Simulation summary

Formula & System & Theory & Remark & Result \\
\hline
bare Cu(111) slab & reaction Ru(PhEt)(Et-chd) → Ru(PhEt)* + Et-chd* (Ru(PhEt)(Et-chd) = (1-ethyl-1,4-cyclohexadiene)(ethylbenzene)ruthenium) at a full inhibitor layer of aniline (bound by aniline → C6H6N* + ½ H2; 5.4 per nm²), 1.48 nm² periodic slab model & rev-vdW-DF2//r2SCAN+rVV10 & not checked against measurements; a surface atom is drawn up, over an unknown barrier; from a constrained structure, not a true saddle & transition-state energy (relative to the separated reactants) 3.13 eV; activation barrier (from the adsorbed state) 3.76 eV; shift of the transition-state energy by the inhibitor (inhibited less uninhibited surface, each at its best site) 2.92 eV \\
Si0.5Ge0.5(100), with OH on each dimer's Si and H on its Ge, on alternate sides of the row & reaction O-H* + MoO2Cl2 → O-MoO2Cl* + HCl, 1.22 nm² cell, gas at 10 Pa & transition-state theory on r2SCAN+rVV10 & this method missed its lab check on sticking probabilities; a lower, reacted state exists; one random arrangement of the alloy & Arrhenius activation energy of the reaction from the adsorbed state (250 °C) 0.53 eV; log10 of the prefactor of the reaction from the adsorbed state in s⁻¹ (250 °C) 12.7; log10 of the rate constant of the reaction from the adsorbed state in s⁻¹ (250 °C) 7.6; log10 of the reverse rate constant in s⁻¹ (250 °C) 10.0; log10 of the reaction probability per collision (250 °C) -2.3 \\
amorphous Si$_3$N$_4$ surface with 4.3 NH$_2$ nm⁻² and 4.3 NH nm⁻² & reaction N-H* + Y(MeCp)3 → N-Y(MeCp)2* + MeCpH (Y(MeCp)3 = tris(methylcyclopentadienyl)yttrium), 1.16 nm² periodic slab model & HSE06-D3(BJ)//r2SCAN+rVV10 & not checked against measurements; its edge-sharing tetrahedra may be unusually reactive; one patch of a glass that a learned potential made; the reference surface relaxed to a lower form; the slab has a lower form & reaction energy (from the separated reactants to the adsorbed products) -0.96 eV; reaction energy (from the separated reactants to the separated products) -0.16 eV; reaction energy (from the separated reactants to the separated products, with the surface annealed) -0.25 eV; desorption energy of the gaseous product 0.80 eV \\
bare TiN(100) surface & reaction [C2H5O]* + Mo(cht)(CO)3 → [C2H5O]Mo(cht)(CO)2* + CO (Mo(cht)(CO)3 = tricarbonyl(cycloheptatriene)molybdenum) at a full inhibitor layer of ethanol (bound by EtOH → C2H5O* + ½ H2; 6.7 per nm²), cell footprint 1.78 nm², gas pressure set to 10 Pa & transition-state theory on rev-vdW-DF2//r2SCAN+rVV10 & not checked against measurements; from a constrained structure, not a true saddle; its electronic state is in doubt; with estimated vibrations & log10 of the rate constant of the reaction from the adsorbed state in s⁻¹ (250 °C) -36.8 \\
θ-TaN(0001), with a full layer of NH in the places of the next N versus amorphous HfO2 with 6.7 OH per nm² & initial uptake of MoO2Cl2 with no inhibitor, precursor partial pressure 10 Pa & transition-state theory on r2SCAN+rVV10 (no better than guessing on published processes) & this method missed its lab check on sticking probabilities; first steps on ideal surfaces, not a film's selectivity; one patch of a glass that a learned potential made; this approach missed its lab check on selectivity & log10 of the uptake rate on NH-covered TaN over that on HfO2 (250 °C) -4.3 \\
Si(100)-(2×1), with one H on each dimer atom & reaction Si-H* + SnCl4 → Si-SnCl3* + HCl, 1.18 nm² cell, gas at 10 Pa & transition-state theory on ωB97M-V//r2SCAN+rVV10 & r2SCAN+rVV10 missed its lab check on sticking probabilities; an approximate top, which may be no true saddle & log10 of the net rate per site in s⁻¹, ignoring competing reactions (150 °C) -11.0; log10 of the net rate per site in s⁻¹, ignoring competing reactions (250 °C) -8.8; log10 of the net rate per site in s⁻¹, ignoring competing reactions (350 °C) -7.2; log10 of the net rate per site in s⁻¹, ignoring competing reactions (450 °C) -6.1 \\
bare Ru(0001) slab & reaction TiBr4 → TiBr3* + Br* at a full inhibitor layer of (dimethylamino)trimethylsilane (bound by SiMe3(NMe2) → SiC5H14N* + ½ H2; 1.9 per nm²), less one molecule per cell,, 1.57 nm² periodic slab model & r2SCAN+rVV10 & an unconfirmed saddle; the inhibitors move aside, over an unknown barrier & reacting Ti-Br distance at the transition state 3.27 Å; reacting Ti-Ru distance at the transition state 2.21 Å; reacting Br-Ru distance at the transition state 2.62 Å \\
amorphous SiO2 with 4.1 OH per nm², carrying the product of O-H* + Ru(acac)2(CO)2 → O-Ru(acac)(CO)2* + Hacac & reaction Ru(acac)(CO)2* + H2 → RuH(CO)2* + Hacac, 1.45 nm² cell, gas at 10 Pa & transition-state theory on r2SCAN+rVV10 & not checked against measurements; one patch of a glass that a learned potential made; the precursor's own reaction is doubtful; the slab has a lower form & log10 of the rate constant of desorption of the gaseous product in s⁻¹ (250 °C) 4.1; log10 of the reaction probability per collision (250 °C) -4.6 \\